With VASP (mBJ), we obtain for 1 µm of GeSi, doped to 1e15 cm⁻³ (remark: an upper limit) a log10 of the tunneling current at the breakdown voltage of -20 A/cm².
With VASP (PBE), we obtain for a 9-µm-thick zinc-blende BN drift layer with a doping concentration of 2×10¹⁵ cm⁻³ (remark: an upper limit) a log10 of the tunneling current at the breakdown voltage of -20 A/cm².